First-principles data

(10$\bar{1}$3)-oriented ErPt$_{3}$Ga$_{2}$ surface (P6$_{3}$/mmc, #194) by r²SCAN => surface formation energy 1.51 J m-2
(20$\bar{1}$)-oriented NiSn surface (C2/m, #12), nonmagnetic calculation by r²SCAN => surface formation energy 1.20 J m-2
(103)-oriented Zr$_{19}$Te$_{20}$ surface (Pm, #6) by r²SCAN => surface formation energy 1.02 J m-2
(312)-oriented ordered HfOs$_{2}$Sn$_{0.5}$Si$_{0.5}$ surface (P4/mmm, #123) by r²SCAN => surface formation energy 2.56 J m-2
(10$\bar{1}$2)-oriented Bi$_{4}$In$_{2}$S$_{9}$ surface (P$\bar{3}$c1, #165) by r2SCAN+rVV10 => surface formation energy 0.48 J m-2
(131)-oriented TiNiB$_{2}$ surface (Cmcm, #63), nonmagnetic calculation by r²SCAN => surface formation energy 2.67 J m-2
(11$\bar{2}$0)-oriented NiIr$_{3}$ surface (P6$_{3}$/mmc, #194) by r²SCAN => surface formation energy 2.65 J m-2
(001)-oriented FeV$_{3}$N$_{4}$ surface (Cm, #8) by r²SCAN => surface formation energy 1.78 J m-2
LiCuGaAlS4 (I-4), (101) surface by r2SCAN+rVV10 => surface formation energy 0.70 J m-2
Zn3V2O8 (P4332), (210) surface by r²SCAN => surface formation energy 0.84 J m-2
copper(II) metasilicate (CuSiO$_{3}$) (P2/m, #10), (100)-oriented surface by r2SCAN+U => surface formation energy 0.11 J m-2
lutetium tritelluride (LuTe$_{3}$) (P$\bar{1}$, #2), (001)-oriented surface by r2SCAN+rVV10 => surface formation energy 0.14 J m-2